{"formula": "bare W(110)", "case": "reaction [C4H9S]* + Mo(C6H6)2 → [C4H9S]Mo(C6H6)* + C6H6 at a full inhibitor layer of butanethiol (bound by BuSH → C4H9S* + ½ H2; 6.1 per nm²), less one molecule per cell,, 1.48 nm² cell", "xc": "rev-vdW-DF2//r2SCAN+rVV10", "remark": "not checked against measurements; a spectator ligand has slipped on or left its metal; a structure isn't fully relaxed; the reference layer relaxed to a lower form", "reaction energy from the separated reactants to the adsorbed products [eV]": 1.16}
{"formula": "m-HfO₂(1̄11) with surface hydroxyls present as bridging OH (2.3 nm⁻²) and terminal OH (2.3 nm⁻²)", "case": "reaction [C4H9S]* + MoO2Cl2 → Cl* + [C4H9S]MoO2Cl at a full inhibitor layer of butanethiol (bound by BuSH + OH* → C4H9S* + H2O; 3.8 per nm²), surface cell area 1.31 nm²", "xc": "optB88-vdW//r2SCAN+rVV10", "remark": "not checked against measurements; in the adsorbed product the ligand only bridges to the surface", "reaction energy from the separated reactants to the adsorbed products [eV]": -1.19}
{"formula": "pristine Cu(111)", "case": "reaction Ru(acac)3 → Ru(acac)2* + acac* (Ru(acac)3 = tris(acetylacetonato)ruthenium), surface cell area 1.48 nm²", "xc": "r2SCAN+rVV10", "remark": "not checked against measurements", "reaction energy from the separated reactants to the adsorbed products [eV]": -1.62}
{"formula": "methylated amorphous SiO2 (a model of SiOCH), with 2.8 Si-CH3 and 1.4 OH per nm², carrying the product of O-H* + Mo(cht)(CO)3 → O-Mo(CO)3(cht·H)*", "case": "reaction Mo(CO)3(cht·H)* + H2 → MoH(CO)3(cht·H)* + H* (with that H on an atom that held the fragment), surface cell area 1.45 nm²", "xc": "r2SCAN+rVV10", "remark": "not checked against measurements; a product has no bond to the surface, and might desorb; one patch of a glass that a learned potential made; other bonds change too; the precursor's own reaction is doubtful; the slab may have a lower form", "reaction energy from the separated reactants to the adsorbed products [eV]": 0.20}
{"formula": "pristine Mo(110)", "case": "reaction C6H17N2Si* → CH2* + C5H15N2Si* at a full inhibitor layer of bis(dimethylamino)dimethylsilane (bound by SiMe2(NMe2)2 → SiC6H17N2* + ½ H2; 2.0 per nm²), surface cell area 1.54 nm²", "xc": "RPBE//r2SCAN+rVV10", "remark": "r2SCAN+rVV10 missed its lab check on layers' densities and losses; the products may lie far above their lowest places", "ΔE_rxn to the adsorbed products [eV]": -0.16}
{"formula": "Ru(0001), with a quarter layer of O in hcp hollows (2×2)", "case": "reaction HfCp(NMe2)3 → Hf(C5H5)(NMe2)2* + NMe2* (HfCp(NMe2)3 = (cyclopentadienyl)tris(dimethylamido)hafnium), 1.01 nm² cell", "xc": "optB88-vdW//r2SCAN+rVV10", "remark": "not checked against measurements", "reaction energy before product desorption, relative to the separated reactants, with the surface annealed [eV]": -2.54}
{"formula": "clean TiN (100) facet", "case": "reaction [C4H7O2]* + MoO2Cl2 → Cl* + [C4H7O2]MoO2Cl* at a full inhibitor layer of butanoic acid (bound by nPrCOOH → C4H7O2* + ½ H2; 5.6 per nm²), less one molecule per cell,, surface cell area 1.78 nm²", "xc": "r2SCAN+rVV10", "remark": "not checked against measurements; in the adsorbed product the ligand only bridges to the surface", "reaction energy from the separated reactants to the adsorbed products [eV]": -2.17}
{"formula": "amorphous MoO3 with 4.1 OH per nm² (a model of molybdenum's native oxide)", "case": "reaction Mo(MeCp)(CO)2(NO) → Mo(MeCp)(CO)(NO)* + CO (Mo(MeCp)(CO)2(NO) = dicarbonyl(methylcyclopentadienyl)(nitrosyl)molybdenum), 1.46 nm² cell", "xc": "optB88-vdW//r2SCAN+rVV10", "remark": "not checked against measurements; one patch of a glass that a learned potential made; other bonds change too", "reaction energy from the separated reactants to the separated products [eV]": -0.05}
{"formula": "Si(100)-(2×1), with one H on each dimer atom, carrying the product of RuO4 → RuO3* + O* (with further changes of bonds, opening one of the surface's Si-Si bonds, with one of its O inserted into a bond of the surface)", "case": "reaction RuO(μ-O)2* + H2 → RuH(OH)(μ-O)2*, surface cell area 1.18 nm²", "xc": "HSE06-D3(BJ)//r2SCAN+rVV10", "remark": "not checked against measurements; other bonds change too; the precursor's own reaction is doubtful; the reference surface relaxed to a lower form; the surface rearranged as it relaxed", "reaction energy from the separated reactants to the adsorbed products [eV]": -1.64}
{"formula": "a-Si₃N₄ surface at coverages of 4.3 nm⁻² for F and 4.3 nm⁻² for NH", "case": "reaction RuCp2 → Ru(C5H5)* + C5H5* (opening one of the surface's Si-N bonds; RuCp2 = bis(cyclopentadienyl)ruthenium), surface cell area 1.16 nm²", "xc": "HSE06-D3(BJ)//r2SCAN+rVV10", "remark": "not checked against measurements; its edge-sharing tetrahedra may be unusually reactive; one patch of a glass that a learned potential made; the slab has a lower form", "reaction energy from the separated reactants to the adsorbed products [eV]": 2.01}